{"compound": "Mg6PtIn2 intermetallic", "space_group": "P31m", "system": "substitutional Co on the Pt site (Co_{Pt}), 1/6 substitution", "method": "SG4", "density of states N(E) averaged over approximately E_F ± 0.4 eV [states/eV per atom]": 0.389}
{"compound": "TaPtS2Se2", "system": "substitutional Cl on the Se site (Cl_{Se}) (next to 2 Pt and 1 Ta) in a sheet, dopant: Cl, 25%", "method": "SOGGA", "density of states N(E) averaged over approximately E_F ± 0.4 eV [states/eV per atom]": 0.356}
{"compound": "(11-20) GaAl3As2Sb2 surface", "space_group": "P3m1", "system": "film 4.2 angstroms in thickness", "method": "DFT (PBEsol)", "VBM depth below vacuum [eV]": 5.46}
{"compound": "NbW2S5Te", "system": "neutral vacant S site (Va_{S}) (site 4 of 5) in a sheet, 27 atoms per supercell, pure elements as reference", "method": "DFT (PBEsol)", "E_form [eV]": 3.08}
{"compound": "InGaTe3", "space_group": "P21/c", "method": "OFR2", "calculated maximum gap around the Fermi energy [eV]": 0.807, "calculated energy gap between occupied and unoccupied states [eV]": 0.807}
{"compound": "Nb5In2 intermetallic", "space_group": "C2/m", "method": "r2SCAN meta-GGA", "density of states N(E) averaged over approximately E_F ± 0.2 eV [states/eV per atom]": 0.838}
{"compound": "calcium palladium antimonide (Ca2Pd6Sb)", "space_group": "C2/m", "system": "(110) facet, film 9.7 angstroms in thickness", "method": "HSE06 hybrid DFT", "remark": "doubtful: it includes the strain energy of another functional's geometry", "surface formation energy [J/m²]": 1.08}
{"compound": "Ti5Al2CN2", "space_group": "R-3m", "system": "neutral antisite N on the C sublattice (N_{C}), supercell size: 40 atoms", "method": "r2SCAN meta-GGA", "average displacement of first-nearest-neighbor atoms away from the defect site [angstrom]": -0.012, "displacement d_max of the most displaced host atom [angstrom]": 0.014}
{"compound": "Pd2Te2SeS", "space_group": "P2_1", "method": "BEEF-vdW", "density of states N(E) averaged over approximately E_F ± 0.4 eV [states/eV per atom]": 0.426}
{"compound": "Co2Pd2Ni3 intermetallic", "space_group": "R3m", "system": "(11-20) facet, film 5.1 angstroms in thickness", "method": "r2SCAN meta-GGA", "average nearest-neighbor distance ⟨d_NN⟩ [angstrom]": 2.397, "slab thickness d between the centres of the outermost atoms [angstrom]": 4.314, "shortest interatomic distance d_min [angstrom]": 2.290}
{"compound": "strontium scandium oxide (Sr2Sc2O5)", "space_group": "C2/m", "system": "(010) facet, film 8.2 angstroms in thickness", "method": "HISS", "calculated E_g^dir [eV]": 4.882}
{"compound": "(110) BaBiBO4 surface", "space_group": "C2/m", "system": "film 9.5 angstroms in thickness", "method": "HSE03", "remark": "doubtful: it includes the strain energy of another functional's geometry", "surface formation energy [J/m²]": 0.63}
{"compound": "thallium mercury bromide (Tl2HgBr4)", "space_group": "C2/m", "system": "(110) facet, film 8.4 angstroms in thickness", "method": "TASK", "VBM depth below vacuum [eV]": 6.73}
{"compound": "bismuth sulfide (Bi3S4)", "space_group": "R-3m", "method": "rVV10", "lowest zone-center optical phonon frequency (negative if imaginary) [cm^-1]": 32.24}
{"compound": "(110) GaAsO4 surface", "space_group": "C222_1", "system": "film 15.0 angstroms in thickness", "method": "PBEsol+D3(BJ)", "remark": "doubtful: it includes the strain energy of another functional's geometry", "surface formation energy [J/m²]": 0.46}
{"compound": "manganese iron cobalt germanide (MnFe4Co6Ge)", "space_group": "Imm2", "method": "PET-OMat-S (machine-learned potential)", "B_0 [GPa]": 174}
{"compound": "PtIn2", "system": "(101) film, about 11 Å thick, with Cd for the outermost In", "method": "rev-vdW-DF2", "density of states N(E) averaged over approximately E_F ± 0.2 eV [states/eV per atom]": 0.491}
{"compound": "Mg6PtGa2 intermetallic", "space_group": "P31m", "method": "DFT (PBEsol)", "a-axis lattice constant [angstrom]": 7.755, "c [angstrom]": 3.273}
{"compound": "magnesium cadmium zinc sulfide (MgCd3Zn2S6)", "system": "(10-10) thin film, approximately 12 Å in thickness, {11-20}-oriented in the parent hexagonal frame, tellurium in place of the outermost sulfur", "method": "DFT (PBEsol)", "electron affinity [eV]": 3.84}
{"compound": "francium platinum chloride (Fr2PtCl6)", "space_group": "Fm-3m", "system": "substitutional I on the Cl site (I_{Cl}), 1/24 substitution", "method": "PET-MAD-S 1.6 (machine-learned potential)", "energy of substitution [eV]": 0.73}
{"compound": "cadmium zinc telluride (CdZn3Te4)", "space_group": "R3m", "system": "neutral antisite Cd on the Te sublattice (Cd_{Te}) (site 4 of 4), 32 atoms per supercell, pure elements as reference", "method": "MACE-MPA-0 (machine-learned potential)", "E_form [eV]": 2.52}
{"compound": "CuAsO2", "space_group": "C2", "method": "HSE06 hybrid DFT", "calculated E_gap [eV]": 3.27}
{"compound": "BaSr", "space_group": "P63/mmc", "method": "r²SCAN+D3(BJ)-ATM", "density of states N(E) averaged over approximately E_F ± 0.4 eV [states/eV per atom]": 1.457}
{"compound": "ZnSnO3", "space_group": "Pnc2", "system": "neutral O vacancy (site 4 of 4), 40-atom cell", "method": "DD-r²SCANH", "calculated maximum gap around the Fermi energy [eV]": 3.111, "calculated energy gap between occupied and unoccupied states [eV]": 3.111, "expt.": "ZnSnO3 (phase not stated): band gap = 3.5 eV (1e+20 carriers per cm³)"}